- Ag2Sc2TiS6 in P-31m: r²SCAN average Ag Bader charge 0.52 e, average Sc Bader charge 1.84 e, average Ti Bader charge 1.88 e, average S Bader charge -1.10 e
- AgCoF4 in P2_1/c: r2SCAN+U computed electronic band gap 0.64 eV
- Rb4RhO4 in I4/m: r²SCAN formation energy per atom -1.27 eV atom⁻¹
- V2W2Mo3 in C2/m: r²SCAN C46 -19.3 GPa
- Mg6AgIn2 in P-62m: r²SCAN C11 94.9 GPa, C12 30.3 GPa, C13 34.3 GPa, C33 60.5 GPa, C44 15.1 GPa
- Mg7Ga2 in P-31m: r²SCAN CIELAB lightness 95, redness (a*) 0.00, b* value -1, C* value in CIELAB color space 1
- C16H8O8Th in C2/c: r2SCAN+rVV10 me* 1.50 m₀
- SrCu2Zn4 in I4/mmm: r²SCAN ρλ along the worst axis 14.0 ×10⁻¹⁶ Ω m²